Calculated properties

Within rev-vdW-DF2, HfAg3 (space group Pm-3m) is found to have a calculated bandgap of 0.00 eV.